{"formula": "single Mg atom adsorbed on the bare Ta-terminated θ-TaN(0001) surface", "xc": "transition-state theory on RPBE with rev-vdW-DF2's prefactor", "remark": "the same calculation in r2SCAN+rVV10 missed its lab check on barriers", "site-to-site jump frequency per path along the easiest direction at 25 °C [s⁻¹]": 2.2e+10, "site-to-site jump frequency per path along the easiest direction at 100 °C [s⁻¹]": 5.8e+10}
{"formula": "single Mg adatom on uncoated MgO(100)", "xc": "transition-state theory on r²SCAN+rVV10", "remark": "this method missed its lab check on barriers", "site-to-site jump frequency per path along the easiest direction at 25 °C [s⁻¹]": 1.9e+08, "site-to-site jump frequency per path along the easiest direction at 100 °C [s⁻¹]": 2e+09, "site-to-site jump frequency per path along the easiest direction at 250 °C [s⁻¹]": 3e+10, "site-to-site jump frequency per path along the easiest direction at 400 °C [s⁻¹]": 1.3e+11}